| Crystal | Space group | System | Method | Remark | Result |
|---|---|---|---|---|---|
| Si dangling bond back-bonded to two Si atoms and one O atom near the interface of a Si(001)/SiO2/Al-doped HfO2 stack | - | 0.4 Å into the Si from interface 4, the lower (001) face of Si against SiO2, total charge 0, reaction: Si• + H2 → Si-H + H | HISS | one path at one site in one model; the released atom ends up bonded, not free; an end point may not be fully relaxed; the path dips below its start; the reactants have a lower arrangement; the same calculation in HSE06 missed its lab check | energy of the initial state relative to the neutral dangling bond alone and H2 in the gas 0.22 eV |
| cubic BP | No. 216 | substitutional N on the P site at the B-core 30° Shockley partial, Burgers vector 1/6⟨112⟩, line along ⟨110⟩, glide plane (111), core structure: glide set, with its core atoms paired along the line, one defect per 12.8 Å of line | r2SCAN | - | distance from N to its nearest atom (in the bulk, charge 0) 1.70 Å; Löwdin charge of N (in the bulk, charge 0) -0.29 e; relaxation volume (in the bulk, charge 0) -12.7 Å³ |